Simulation summary

DFT-r2SCAN gives BaPbSi2O6 (110) in Cmcm (Pb termination above 2 O, from the bulk band edges) an ionization energy of 6.0 eV.

DFT-r2SCAN predicts that Sr2Cu3 (110) in Cmcm (Sr termination above Sr and Cu) has a work function of 2.7 eV.

r²SCAN+rVV10 with HSE06 band edges gives cobalt substituting for magnesium in Mg2CdZn2Te5 in I-4m2 (in the growth limit that most favours this defect) a formation energy with Fermi level at valence band top (charge 0) of 0.49 eV and a formation energy with Fermi level at valence band top (charge -1) of 2.19 eV.

r²SCAN with HSE06 band edges predicts that a hydrogen interstitial defect in Zr2ON2 in P1 (in the growth limit that most favours this defect) has a formation energy with Fermi level at valence band top (charge +1) of -0.90 eV and a formation energy with Fermi level at valence band top (charge -1) of 3.11 eV.

r²SCAN with HSE06 band edges gives Co on Ca's site in BaCa2Si3O9 in P-1 (site 2i at 0.27 0.22 0.49) a zero phonon line (electron capture at charge +1) of 4.81 eV, a relaxation energy (electron capture at charge +1) of 1.17 eV, a mean phonon energy (electron capture at charge +1) of 77 meV, a lower bound on the Huang Rhys factor (electron capture at charge +1) of 15.3, a classical barrier to nonradiative capture (electron capture at charge +1) of 2.82 eV and an emission peak if radiative (electron capture at charge +1) of 3.64 eV.

DD-RSH-CAM gives silicon substituting for gallium in AgGa2AsSe2 in I-4m2 a transition level above valence band (+1/0) of 1.17 eV and a transition level below conduction band (+1/0) of 0.01 eV.

DFT-r2SCAN predicts that Ba2CaSeO6 (110) in Fm-3m (2 O termination above Ba2CaSeO2) has an outer atoms move out from slab middle (O) of -0.20 Å.

r²SCAN with HSE06 band edges gives a selenium vacancy in thorium oxyselenide (ThOSe) in P4/nmm (in the growth limit that most favours this defect) (remark: further charges may be stable) a formation energy with Fermi level at valence band top (charge +2) of -2.60 eV and a formation energy with Fermi level at valence band top (charge +1) of -1.08 eV.

DD-RSH-CAM predicts that Mg on In's site in C3H3InO6 in P63 (remark: further charges may be stable) has a transition level above valence band (0/-1) of 3.13 eV and a transition level below conduction band (0/-1) of 6.81 eV.

DFT-r2SCAN predicts that CaZn2P2 (10-12) in P-3m1 (P termination above Zn) has an outer atoms move out from slab middle (P) of 0.00 Å.

r²SCAN+rVV10 with HSE06 band edges gives tungsten substituting for tantalum in Ta2PdS6 in C2/m (in the growth limit that most favours this defect) a formation energy with Fermi level in mid gap of 0.92 eV.

r²SCAN+rVV10 with HSE06 band edges predicts that oxygen substituting for phosphorus in Sr2ZnSbP in P21/m has a unpaired electrons (charge +1) of 0.00, a unpaired electrons (charge 0) of 1 and a unpaired electrons (charge -1) of 0.00.

DFT-HSE06 gives interstitial Al in Ba3AlF9 in Pnma a transition level above valence band (-1/-2) of 7.27 eV, a transition level below conduction band (-1/-2) of 1.68 eV, a transition level above valence band (-2/-3) of 7.38 eV and a transition level below conduction band (-2/-3) of 1.57 eV.

DFT-r2SCAN predicts that a statistically disordered mixed crystal of Cu2SiSe0.75S2.25 in Cc has a formation energy of -0.5 eV per atom.

DFT-r2SCAN gives alpha2-Ti3Ga (10-11) (TiGa termination above 2 Ti) a tensile surface stress averaged over directions of 1.7 N/m.

r²SCAN+rVV10 with HSE06 band edges predicts that Li on Cd's site in Ag2CdSnSe2S2 in Fmm2 (in the growth that favours it most) has a formation energy with Fermi level in mid gap of 0.40 eV.